Computed values

Formula	System	Functional	Remark	Relative energy ΔE of the reactant complex (free gas + empty glass = 0) [eV]
amorphous SiC:H dielectric whose H atomic fraction is 42% (represented by Si$_{40}$C$_{44}$H$_{60}$)	reaction Si-Si + HCl → Si-Cl + H-Si of one molecule with one Si-Si bond, one bond selected for low TS energy, r = 2.4 Å, CN(attacked Si) = 3 C + 1 Si, CN(leaving Si) = 3 C + 1 Si, angles to the bond at the leaving atom 96°, 101° and 118°	PBE0-D3(BJ) on r2SCAN+rVV10 geometries	not checked against measurements; the glass is a bond-switching model	-0.31
phosphosilicate glass (PSG) with P:Si = 1:8 (Si$_{32}$P$_4$O$_{74}$ model)	reaction P-O + NH3 → P-NH2 + H-O of one molecule with one P-O bond, one site chosen for a low-lying TS, d(P–O) = 1.59 Å, ∠P–O–P = 132°, 4 O on the attacked P, 2 P on the leaving O	r2SCAN+rVV10	not checked against measurements; the glass is a bond-switching model	-0.39
hydrogenated amorphous silicon carbon nitride (SiCN:H) with 39 at.% H (model composition Si$_{36}$N$_{22}$C$_{28}$H$_{54}$)	reaction Si-CH3 + NH3 → Si-NH2 + CH4 of one molecule with one Si-CH3 bond, one site picked for a low-lying TS, d(Si–C) = 1.87 Å, attacked Si bound to 2 N + 2 C, leaving C to 3 H + 1 Si, ∠Si–C–X = 109°, 110°, 114°	rev-vdW-DF2 on r2SCAN+rVV10 geometries	not checked against measurements; the glass is a bond-switching model	-0.24
Ta$_2$O$_5$ (amorphous)	reaction Ta-O + H2 → Ta-H + H-O of one molecule with one Ta-O bond, for one representative 2.05 Å Ta–O bond, attacked Ta coordinated by 6 O, leaving O by 3 Ta, at 108° and 124° to the breaking bond	PBE0-D3(BJ) on r2SCAN+rVV10 geometries	not checked against measurements; a learned potential made the glass; the search is unsure in glasses with a metal	0.49
porous low-k organosilicate glass (SiCOH) with two methyl groups per three Si atoms (simulated as Si$_{27}$C$_{18}$O$_{45}$H$_{54}$)	reaction Si-CH3 + H2O → Si-OH + CH4 of one molecule with one Si-CH3 bond, representative scissile bond of 1.84 Å, attacked Si center bearing 3 O and 1 C, departing C bearing 3 H and 1 Si, angled 111°, 111° and 112° from that bond	r2SCAN on r2SCAN+rVV10 geometries	not checked against measurements; the glass is a bond-switching model	-0.08
hydrogen-free silicon oxycarbide glass with 9 atomic percent carbon (simulated as Si$_{42}$C$_{10}$O$_{64}$)	reaction Si-O + HCl → Si-Cl + H-O of one molecule with one Si-O bond, site selected as typical, Si–O distance 1.63 Å, first shell of 4 O for the attacked Si and 2 Si for the leaving O, Si–O–Si = 134°	PBE0-D3(BJ) on r2SCAN+rVV10 geometries	not checked against measurements; the glass is a bond-switching model	0.94
densified amorphous SiO$_2$ network	reaction Si-O + HF → Si-F + H-O of one molecule with one Si-O bond, site selected as typical, Si–O distance 1.62 Å, first shell of 4 O for the attacked Si and 2 Si for the leaving O, Si–O–Si = 139°	r2SCAN on r2SCAN+rVV10 geometries	not checked against measurements; the glass is a bond-switching model	0.09
organosilicate glass (SiCOH) with 25% of its bridges as Si-CH$_2$-Si (Si$_{32}$C$_{16}$O$_{48}$H$_{32}$ model)	reaction Si-O + H2 → Si-H + H-O of one molecule with one Si-O bond, site selected as typical, Si–O distance 1.63 Å, first shell of 4 O for the attacked Si and 2 Si for the leaving O, Si–O–Si = 128°	r2SCAN+rVV10	not checked against measurements; the glass is a bond-switching model	-0.09
GeS$_2$ (amorphous)	reaction S-S + HF → S-F + H-S of one molecule with one S-S bond, at one 2.05 Å bond picked for a low transition state and as typical, with the attacked S bonded to 1 S and 1 Ge, and the leaving S to 1 S and 1 Ge at an angle of 100° to the bond	r2SCAN+rVV10	not checked against measurements; a learned potential made the glass	-0.39
a-Si:H with 10 at.% H (H$_{12}$Si$_{108}$ model)	reaction Si-H + H2 → Si-H + H2 of one molecule with one Si-H bond, one typical site, bond length 1.5 Å, first shell of attacked Si: H 1.50 Å, Si 2.38 Å, Si 2.39 Å, Si 2.41 Å, first shell of leaving H: 1 Si	PBE0-D3(BJ) on r2SCAN+rVV10 geometries	not checked against measurements; a learned potential made the glass; some cells of the glass have a lower form	0.04
amorphous Si$_{44}$O$_{66}$ cell representing SiOₓ at x = 1.5	reaction Si-Si + HF → Si-F + H-Si of one molecule with one Si-Si bond, one bond selected for low TS energy, r = 2.33 Å, CN(attacked Si) = 2 O + 2 Si, CN(leaving Si) = 2 O + 2 Si, angles to the bond at the leaving atom 101°, 111° and 122°	r2SCAN+rVV10	not checked against measurements; the glass is a bond-switching model	-0.43
fluorosilicate glass (SiOF) with 7% F (modelled as Si36F8O68)	reaction Si-O + HF → Si-F + H-O of one molecule with one Si-O bond, at one 1.63 Å bond picked for a low product, with the attacked Si bonded to 4 O, and the leaving O to 2 Si at an angle of 123° to the bond	PBE0-D3(BJ) on r2SCAN+rVV10 geometries	not checked against measurements; the glass is a bond-switching model	-0.31
hydrogenated amorphous silicon nitride (a-SiN:H, 20 at.% H, Si$_{44}$N$_{62}$H$_{26}$ supercell)	reaction Si-H + HBr → Si-Br + H2 of one molecule with one Si-H bond, at one 1.48 Å bond selected for a low transition-state energy, attacked Si coordinated by H (1.48 Å) and three N (1.72, 1.73 and 1.75 Å), leaving H by 1 Si	PBE0-D3(BJ) on r2SCAN+rVV10 geometries	not checked against measurements; the glass is a bond-switching model	-0.79
TiO$_2$ (amorphous)	reaction Ti-O + H2O → Ti-OH + H-O of one molecule with one Ti-O bond, for one representative 2.02 Å Ti–O bond, attacked Ti coordinated by 6 O, leaving O by 3 Ti, at 101° and 138° to the breaking bond	PBE0-D3(BJ) on r2SCAN+rVV10 geometries	not checked against measurements; a learned potential made the glass; other bonds change too; the search is unsure in glasses with a metal	1.17
amorphous LaAlO3	reaction La-O + H2O → La-OH + H-O of one molecule with one La-O bond, at one 2.5 Å bond picked as typical, with the attacked La bonded to 8 O, and the leaving O to 1 Al and 3 La at angles of 92°, 98° and 104° to the bond	r2SCAN on r2SCAN+rVV10 geometries	not checked against measurements; a learned potential made the glass; other bonds change too; the search is unsure in glasses with a metal	-0.36
borophosphosilicate glass with three B and two P to 14 Si (modelled as Si28B6P4O75)	reaction P-O + HF → P-F + H-O of one molecule with one P-O bond, at one 1.56 Å bond picked for a low transition state, with the attacked P bonded to 4 O, and the leaving O to 1 P and 1 Si at an angle of 147° to the bond	r2SCAN on r2SCAN+rVV10 geometries	not checked against measurements; the glass is a bond-switching model	-0.27
a-SiOCN (11 at.% H, Si$_{40}$O$_{40}$N$_{18}$C$_{10}$H$_{14}$ supercell)	reaction Si-O + NH3 → Si-NH2 + H-O of one molecule with one Si-O bond, one typical site, d(Si–O) = 1.63 Å, ∠Si–O–Si = 114°, attacked Si coordination 1 O + 2 N + 1 C, leaving O coordination 2 Si	PBE0-D3(BJ) on r2SCAN+rVV10 geometries	not checked against measurements; the glass is a bond-switching model	-0.74
Si$_2$N$_2$O (amorphous)	reaction Si-N + NH3 → Si-NH2 + H-N of one molecule with one Si-N bond, for cleavage of one 1.79 Å bond selected for a low transition-state energy, where the attacked Si has 4 N neighbors and the departing N has 3 Si neighbors, with angles of 93° and 156° to the bond at that N	r2SCAN on r2SCAN+rVV10 geometries	not checked against measurements; a learned potential made the glass	-0.11
Hf$_2$Si$_2$O$_5$N$_2$ (amorphous)	reaction Hf-O + H2O → Hf-OH + H-O of one molecule with one Hf-O bond, for one 1.96 Å Hf–O bond selected for low product energy, attacked Hf coordinated by 6 O, leaving O by 2 Hf, Hf–O–Hf angle 147°	PBE0-D3(BJ) on r2SCAN+rVV10 geometries	not checked against measurements; a learned potential made the glass; other bonds change too; the search is unsure in glasses with a metal	-1.67
borosilicate glass with an atomic ratio B:Si = 4:15 (modeled as Si$_{30}$B$_8$O$_{72}$)	reaction B-O + NH3 → B-NH2 + H-O of one molecule with one B-O bond, at a single typical bond 1.36 Å long, where the attacked boron has 3 B–O bonds and the leaving oxygen has 1 O–B and 1 O–Si bonds 143° apart	PBE0-D3(BJ) on r2SCAN+rVV10 geometries	not checked against measurements; the glass is a bond-switching model	-0.82
HfSiO$_4$ (amorphous)	reaction Hf-O + H2O → Hf-OH + H-O of one molecule with one Hf-O bond, reaction at one typical 2.24 Å bond, where the attacked Hf has 6 O ligands and the departing O binds 1 Si and 2 Hf at 104° and 127° to that bond	r2SCAN+rVV10	not checked against measurements; a learned potential made the glass; other bonds change too; the search is unsure in glasses with a metal	-0.89
OSG (SiCOH) with one methyl group per Si atom (modeled as Si$_{22}$C$_{22}$O$_{33}$H$_{66}$)	reaction Si-O + HF → Si-F + H-O of one molecule with one Si-O bond, a single typical 1.63 Å bond between the attacked Si (bound to 3 O, 1 C) and the leaving O (bound to 2 Si, bond angle 148°)	PBE0-D3(BJ) on r2SCAN+rVV10 geometries	not checked against measurements; the glass is a bond-switching model	-0.31
ZrSiO$_4$ (amorphous)	reaction Zr-O + H2O → Zr-OH + H-O of one molecule with one Zr-O bond, one typical site: 2.23 Å bond, attacked Zr with 7 O neighbors, leaving O with 4 Zr neighbors, angles to the bond 97°, 109° and 140°	rev-vdW-DF2 on r2SCAN+rVV10 geometries	not checked against measurements; a learned potential made the glass; other bonds change too; the search is unsure in glasses with a metal	-0.53
ZrO$_2$ (amorphous)	reaction Zr-O + H2O → Zr-OH + H-O of one molecule with one Zr-O bond, one site chosen for a low-lying TS, d(Zr–O) = 2.01 Å, ∠Zr–O–Zr = 150°, 7 O on the attacked Zr, 2 Zr on the leaving O	PBE0-D3(BJ) on r2SCAN+rVV10 geometries	not checked against measurements; a learned potential made the glass; other bonds change too; the search is unsure in glasses with a metal	-0.35
amorphous silicon nitride with excess silicon and 13 at.% incorporated H (SiN:H, simulated as Si$_{52}$N$_{56}$H$_{16}$)	reaction Si-N + H2 → Si-H + H-N of one molecule with one Si-N bond, at one 1.79 Å bond picked as typical, with the attacked Si bonded to 1 H, 2 N and 1 Si, and the leaving N to 3 Si at angles of 108° and 115° to the bond	rev-vdW-DF2 on r2SCAN+rVV10 geometries	not checked against measurements; the glass is a bond-switching model	0.62